First-principles data

| Formula | Space group | Case | Theory | Remark | Result |
|---|---|---|---|---|---|
| rutile germanium oxide | P42/mnm | Cr atom occupying a Ge lattice site (Cr_Ge), charge +1, spin 1/2, about D2h symmetry, nucleus: Cr with 6 O at 1.84 to 1.88 Å, part of the defect and with the most spin | r2SCAN on HSE06 geometries | not checked against measurements | ⁵³Cr quadrupole coupling constant -35.7 MHz |
| lanthanum and vanadium co-doped HfO2, monoclinic P21/c polymorph, 9.38% and 9.38% of cation sites respectively | - | stress-free, Hf26La3V3O64 SQS supercell, one configuration | r2SCAN+rVV10 | not checked against measurements | shortest edge length of the pseudo-cubic unit cell 5.120 Å; intermediate pseudo-cubic cell parameter 5.179 Å; pseudocubic long-axis length 5.349 Å |
| α-cristobalite SiO2(101) slab with single (Q3) silanols at a coverage of 4.9 nm⁻² | - | C atom (in C12H31GaN3; bonded to 3 H and C; C-C 1.51 Å) of reacted Ga(NEt2)3 (turned into C12H31GaN3 (with H from the slab, on O)), surface concentration Γ = 0.61 nm⁻² | HSE06 ΔSCF on r2SCAN+rVV10 geometries | not checked against measurements; other products may be lower | core-level C 1s binding-energy shift (relative to C bonded to 3 H and C in gaseous Ga(NEt2)3) 1.06 eV |
| zinc substituting for hafnium near the interface of amorphous HfO2 on amorphous In3GaZn2O8 | - | 6-coordinated site (all O) in amorphous HfO2, 1.7 Å away from interface 2 | hybrid DFT (HSE06) | one site in one model; shallow levels aren't counted | equilibrium trap charge state with EF at Ev of a-In3GaZn2O8 2 e; charge state of lowest formation energy at the conduction band minimum of amorphous In3GaZn2O8 -2 e |